Crystal; Space group; System; Method; Result
GaNi2GeO6; No. 146; substitutional In impurity at the Ga site, 1/4 substitution; BEEF-vdW; "density of states within about 0.4 eV of the Fermi level 0.231 states/eV per atom; spin polarisation near the Fermi level 89.85 %; net spin moment of the cell 12 μB; largest spin moment on one atom 1.317 μB"
MgTiZn; P4/nmm; -; HSE12s; density of states within about 0.4 eV of the Fermi level 0.519 states/eV per atom
AgCu15Al4; P4/mmm; -; WC; density of states within about 0.4 eV of the Fermi level 0.316 states/eV per atom
rutile VO2; P42/mnm; -; TPSS; "density of states within about 0.4 eV of the Fermi level 0.480 states/eV per atom; spin polarisation near the Fermi level 99.46 %; largest spin moment on one atom 0.874 μB"
V7Ge; No. 200; substitutional Sn impurity at the Ge site, 1/4 substitution; MS-PBEl; density of states within about 0.4 eV of the Fermi level 1.043 states/eV per atom
Pd4RuSc5; No. 123; neutral vacancy on the Pd sublattice (site 2 of 2), 40-atom supercell; DFT-PBEsol; density of states within about 0.4 eV of the Fermi level 0.634 states/eV per atom
YMg5; No. 155; -; optB88-vdW; density of states within about 0.4 eV of the Fermi level 0.636 states/eV per atom
CuPtLa2Ge4; No. 5; -; DFT-r2SCAN; density of states within about 0.4 eV of the Fermi level 0.329 states/eV per atom